Computed values

RPBE gives interstitial H at the Σ9 (221)[1-10] symmetric tilt grain boundary in fluorite CoSi2 (solute concentration at the boundary of 1 atom/1.27 nm²) (remark: not checked against measurements) a lowest segregation energy relative to an interstitial site in bulk CoSi2 (negative = favored) of -0.63 eV.

GGA-PBEsol predicts that interstitial H at the coincidence interface of Si-terminated CoSi2(111) with β-Si3N4(0001) (0.49 nm² of interface per solute atom, surface cell ratio 4:1, relative rotation 0°, residual Si3N4 strain -1.2% / -1.2%) (remark: not checked against measurements; an idealized interface, with no sites tried inside the Si3N4) has a lowest segregation energy relative to an interstitial site in bulk CoSi2 (negative = favored) of -1.40 eV.